Computed values

Ca-doped antipolar orthorhombic Pbca Hf$_{0.75}$Zr$_{0.25}$O$_{2}$ with 3.12% Ca on the cation sites and 1.56% charge-compensating O vacancies on the O sites (zero external stress, random alloy modelled by one Hf$_{23}$Zr$_{8}$CaO$_{63}$ SQS) was studied in LDA (remark: not checked against measurements), where its total energy relative to the ferroelectric orthorhombic phase (Pca21) equals -16.9 meV per formula unit.